Simulation summary

Q: What does transition-state theory on ωB97M-V//r²SCAN+rVV10 give for the reaction O-[C4H12NSi]* + HfCp(NMe2)3 → O-Hf(C5H5)(NMe2)2* + [C4H12NSi]NMe2 (HfCp(NMe2)3 = (cyclopentadienyl)tris(dimethylamido)hafnium) at a full inhibitor layer of bis(dimethylamino)dimethylsilane (bound by SiMe2(NMe2)2 + H* → SiC4H12N* + C2H7N; 2.1 per nm²) on a-SiO₂ with a surface OH coverage of 4.1 per nm² (1.45 nm² cell, gas at 10 Pa) (remark: not checked against measurements; an unconfirmed saddle; one patch of a glass that a learned potential made; the slab has a lower form; with estimated vibrations)?
A: The log10 of the net rate per site in s⁻¹ at 150 °C, ignoring competing reactions is -24.1, the log10 of the net rate per site in s⁻¹ at 250 °C, ignoring competing reactions is -20.5 and the log10 of the net rate per site in s⁻¹ at 350 °C, ignoring competing reactions is -18.1.